Hf₂ZrVN₄ [Pmm2] by HSE06 hybrid DFT → electronic DOS in a window of about ±0.2 eV centered on the Fermi energy 0.364 states/eV per atom